Computed values

HfTe2 [P6_3mc] / r2SCAN+rVV10 / single-crystal elastic constant C33: 33.12 GPa / single-crystal elastic constant C44: 8.32 GPa / Hill-averaged Poisson ratio: 0.233
AuI [P4_2/ncm] / rev-vdW-DF2 / single-crystal elastic constant C33: 23.93 GPa / single-crystal elastic constant C44: 7.68 GPa / Hill-averaged Poisson ratio: 0.310